First-principles data

compound  symmetry  theory  net magnetic moment μ [μ_B/atom]
AuTi5N4  R-3m  r²SCAN  0.00